MgRhPdGa (F$\bar{4}$3m, cubic) by HSE06 -> computed band gap 0.00 eV
RbYTe2 (P-3m1) by sX-LDA -> computed band gap 1.76 eV